Simulation summary

When the In-S pair (In_{Ge}–S_{Ge}) in α-Ge (at the measured lattice, charge 0, spin 1/2, about C3v symmetry, nucleus: In with 3 Ge at 2.56 Å and 1 S at 2.65 Å, part of the defect, 4.03 Å from the atom with the most spin) is calculated with DD-PBE0 on HSE06 geometries (remark: the cell is far too small for this state; sensitive to the k-mesh; rough, as it's sensitive to the k-mesh; the isotropic part lacks core polarization), the isotropic part of the ¹¹⁵In hyperfine interaction is 40.9 MHz and the axial hyperfine parameter b for indium-115 (with A∥ = a + 2b) is 1.71 MHz.

When Ta on the Al site (Ta_{Al}) in wurtzite AlN (charge -1, spin 3/2, about Cs symmetry, nucleus: Al with 4 N at 1.85 to 1.91 Å, 5.25 Å from the atom with the most spin) is calculated with PBEsol on HSE06 geometries (remark: sensitive to the k-mesh), the Voronoi atomic spin population ρ is 0.016 electrons.

When the reaction Mg-O-H* + Sn(NMe2)4 → Mg-O-Sn(NMe2)3* + HNMe2 (next cycle's ligand exchange; following O-H* + MgCp2 → O-Mg(C5H5)* + CpH and then O-Mg(C5H5)* + H2O → O-Mg(OH)* + CpH; the grafted Mg is bonded to two O and one OH of the surface) on (101) surface of α-cristobalite SiO₂ with 4.9 Q³ silanols per nm² (1.63 nm² cell) is calculated with RPBE//r2SCAN+rVV10 (remark: not checked against measurements; includes a rearrangement of the surface; the reference surface relaxed to a lower form; the starting fragment isn't quite the equation's), the initial-state adsorption energy ΔE_ads (negative if energetically favourable) is -0.20 eV.

We ran TASK on r2SCAN geometries on InGaZnO₄ (space group R3m) doped with 3.1×10²¹ cm⁻³ Ge on 25% of the Zn sites (crystal with Ga and Zn in separate layers, periodic array of neutral dopants, at the undoped r2SCAN lattice, site symmetry m, no spin-orbit coupling) (remark: not checked against measurements; the host is distorted throughout the cell) and found that its relative conduction band velocity at E_F assuming one electron per dopant (doped over undoped, with the dopant-array band-folding correction) is 0.89, its unfolded conduction band (CB) weight at the Fermi level for an electron density equal to the dopant density is 71 %, its fraction of conduction-band weight on germanium at the level one electron per dopant would fill to is 4.7 % and its replaced-atom character of the undoped conduction band at the energy corresponding to a filling of one electron per dopant is 1.9 %.